Simulation summary

PBE0-D3(BJ)/SMD//B3LYP-D4 run on rupture of the Si-N bond of Si(NH2)F2-N(SiH3)2 (cluster model of silicon nitride) in aqueous solution by the anion HO2⁻ with its O-O bond kept, associative attack at 1 molar etchant, with 3 more water molecules included explicitly (remark: this method missed its lab check) finished: Gibbs free energy of association of the separated reactants into the reactant complex at 25 °C = 23.7 kJ mol⁻¹, relative Gibbs energy of intermediate 1 (adduct, 25 °C, separated reactants = 0) = -26.2 kJ mol⁻¹, ΔG‡ of TS2 (2 H transfers) measured from the separated reactants at 25 °C = -3.6 kJ mol⁻¹, free energy of intermediate 2 (an adduct) with respect to the isolated reactants at 25 °C = -7.8 kJ mol⁻¹, ΔG(INT3, adduct) vs. separated reactants at 25 °C = 4.5 kJ mol⁻¹, ΔG of adduct intermediate IM4 with respect to the separate reactants at 25 °C = -49.4 kJ mol⁻¹
ωB97M-V/SMD//B3LYP-D4 run on the aqueous cleavage of the Ta-O bond of TaO(OH)2-OTaO(OH)2 (a cluster model of Ta2O5) by H3PO4, 4 further explicit waters, etchant at 1 mol/L, a path on which the metal first binds the new group (remark: this method missed its lab check; includes the metal's uptake of water; the metal may hold too few waters; forms with a further bridge, which can be much lower, were left out) finished: Gibbs free energy of association of the separated reactants into the reactant complex at 25 °C = -113.2 kJ mol⁻¹, ΔG‡(TS1) vs. separated reactants (Ta–O formation, 25 °C) = -74.4 kJ mol⁻¹, relative Gibbs energy of intermediate 1 (bond intact, new group other than H2O on the metal center, 25 °C, separated reactants = 0) = -128.2 kJ mol⁻¹, G(TS2) − ΣG(isolated reactants) for the Ta–O bond-forming step at 25 °C = -93.0 kJ mol⁻¹, Gibbs free energy change at 25 °C from the separated reactants to the second intermediate, with the bond intact and a new non-water ligand on the metal center = -118.6 kJ mol⁻¹, G(TS3, H transfer) − G(isolated reactants) at 25 °C = -84.3 kJ mol⁻¹